Calculated properties

Formula	Case	Theory	Remark	Zinc-67 quadrupolar coupling C_Q [MHz]
amorphous-phase InGaZnO₄	Zn atom (bonded to 4 O at 1.95 to 2.04 Å), no defects, quench #6	HSE06 on r²SCAN geometries	such values missed their lab check; a learned potential made the glass; the sign means little, as η is near 1	-20.4